DFT results

At the BEEF-vdW level, vacancy-ordered double perovskite Cs2SnBr6 shows a volume of 40.7 Å^3/atom.